Compound & Space group & Case & Functional & Result & measured \\
\hline
Zr2OsPdAs2 & P21/m & (001) surface & PET-MAD & non-dissociative N$_2$ adsorption energy for structures optimised and evaluated with a machine-learning interatomic potential -0.77 eV & - \\
monoclinic gadolinium aluminum borate & No. 5 & - & r2SCAN & formation energy per atom -3.07 eV/atom & - \\
Ba$_2$PtH$_6$ & No. 64 & - & PET-MAD corrected by r²SCAN, by classical dynamics & E$_a$ for H diffusion (2% H-site vacancies, DFT-corrected MLIP-MD) 0.26 eV & - \\
vanadium oxytrifluoride (VOF$_3$) & No. 9 & compare: structure & PBEsol against the same structure & PBEsol energy above the lower-energy polymorph reported for this attempt 17 meV per atom & - \\
MoS2: monolayer MoS2 with 3 O added, structure 925966 & - & - & our DFT code (PBEsol) & energy change from the start -5.36 eV & - \\
CaAcAgSi$_2$ & No. 63 & - & r2SCAN & cell volume per atom 24.8 Å³ per atom & - \\
magnesium arsenide (Mg$_3$As$_2$) & No. 155 & - & r2SCAN & formation energy per atom -0.66 eV/atom & Mg3As2 (cubic, Ia-3): formation enthalpy -421 kJ/mol \\
CaPtGe(210) & No. 62 & - & r2SCAN & E$_{vac}$ − E$_F$ 3.42 eV & - \\
Bi$_2$ThO$_5$ & No. 166 & - & r²SCAN+rVV10 & formation energy per atom -2.36 eV/atom & - \\
LiSbO3 & R-3 & - & r2SCAN & ρ$_{calc}$ 5.19 g cm⁻³; decomposition energy ΔE$_d$ (compound minus competing phases) 30 meV per atom; energy of cohesion 4.35 eV/atom & - \\
GaP, doped with 10^17.5 cm⁻³ C and 10^17.3 cm⁻³ S, grown at 1000 °C with anion share 0 & - & - & HSE (33% exact exchange) defect and phase energies in mass action & log10 concentration at the solubility limit (at./cm³) 16.28; solute supersaturation Δμ 0.543 eV & - \\
perovskite potassium magnesium fluoride & No. 221 & - & GW (G0W0 from r²SCAN) & computed energy band gap 12.42 eV & - \\
CdThTeO6 & P312 & - & r²SCAN+rVV10 & cell volume per atom 14.0 Å³ per atom & - \\
Sr$_2$Sn & No. 62 & - & r2SCAN & magnetic moment 0.00 μ_B/atom & - \\
Ba defect in Al$_7$Ga$_{14}$In$_{15}$N$_{36}$ (layer thickness 10 nm) & - & - & HSE06 configuration-coordinate curves, with band edges from PBE+U shifted to HSE06 & energy barrier for electron capture 0.108 eV & - \\
K$_2$BaPo$_2$(0001) & No. 164 & - & r²SCAN+rVV10 & E$_{vac}$ − E$_{VBM}$ 2.94 eV & - \\
Sn–V$_O$ pair (threefold O site) in HfO$_2$ at Δμ(O) = −3 eV & - & - & VASP (PBEsol, Makov-Payne) & thermal trap depth of the first electron 1.80 eV; optical trap depth of the first electron 3.15 eV; U_eff -0.512 eV; binding energy 0.393 eV & - \\
SrZn$_2$P$_2$ & No. 164 & - & r2SCAN & ρ$_{calc}$ 4.55 g cm⁻³; decomposition energy ΔE$_d$ (compound minus competing phases) -98 meV per atom; energy of cohesion 3.14 eV/atom & - \\
LaThN$_2$(10$\bar{1}$7) & No. 166 & - & PBE & E$_{surf}$ 1.01 J/m² & - \\
Ba$_2$RuH$_6$(331) & No. 225 & - & r²SCAN+rVV10 & E$_{surf}$ 0.70 J/m² & - \\
Nb8AsSe & Amm2 & - & r2SCAN & magnetic moment 0.00 μ_B/atom & - \\
GaP doped to 10^17 cm⁻³ with beryllium and grown at 900 °C in 10^0 bar of hydrogen with the anion chemical potential a fraction 0.5 of the way from the anion-poor to the anion-rich limit & - & - & VASP (PBEsol) & base-10 logarithm of the hole concentration per cm³ 16.98; acceptor energy level 0.0392 eV; log10 of the compensating charge density in cm⁻³ 13.11; solute supersaturation Δμ -1.27 eV & - \\
UPt3 & I4/mmm & - & r2SCAN & computed energy band gap 0.00 eV & UPt3 (phase not stated): band gap 0 eV (a metal, no gap) \\
strontium thiocyanate (Sr(SCN)$_2$) & No. 15 & - & HSE06 & computed direct band gap 5.08 eV & - \\